Simulation summary

[PBEsol] MnRhSb (F-43m): density of states within about 0.4 eV of the Fermi level = 0.607 states/eV per atom, spin polarisation near the Fermi level = 20.61 %, largest spin moment on one atom = 3.439 μB
[PBEsol] LaScSn6 (P4/mmm, #123), neutral La monovacancy, 32-atom host supercell, chemical potentials taken from the elemental phases: formation energy = 2.50 eV
[r²SCAN] Ta3C2 (R-3c, #167), (10-11) facet, 9.0 Å slab: mean distance to the nearest neighbour = 2.119 Å, distance between the film's outermost nuclei = 7.884 Å, shortest distance between two atoms = 2.038 Å
[HSE06] Mg2Cd3ZnS6 (P3m1, #156), In substituting for Cd (site 1 of 3), substituted fraction x = 1/12 (remark: doubtful): net spin moment of the cell = 0.011 μB, largest spin moment on one atom = 0.008 μB
[PET-OMat-S (machine-learned potential)] Ca2VO4 (Pbam, #55): bulk modulus = 128 GPa
[r2SCAN+SOC] Ir4Rh4Zn4AlIn3 (P-43m) (remark: doubtful: it includes the strain energy of another functional's geometry): energy of mixing from IrRhZnAl and IrRhZnIn in the P-43m structure = 32.78 meV/atom
[HSE03] LaYIn6 (P-6m2, #187): density of states within about 0.4 eV of the Fermi level = 0.334 states/eV per atom
[HSE06] MoRu3Si2, thin film exposing the (110) face, ca. 8 Å thick, in the ordered crystal's own setting, outermost Ru sites occupied by Co: calculated band gap = 0.00 eV
[PBEsol] FePd5Sb (P4/mmm, #123), Os substituting for Fe, substituted fraction x = 1/4 (remark: doubtful): net spin moment of the cell = 2.105 μB
[AM05] PtAu4 (I4/m), (101) surface, 3.4 Å film (remark: doubtful: it includes the strain energy of another functional's geometry): surface energy = 1.68 J/m²
[r²SCAN] Cd5HgO6 (C2/m, #12), (010) facet, 5.0 Å slab: density of states within about 0.2 eV of the Fermi level = 0.283 states/eV per atom
[PBEsol] CoPS (Pca2_1, #29): volume = 12.7 Å³ per atom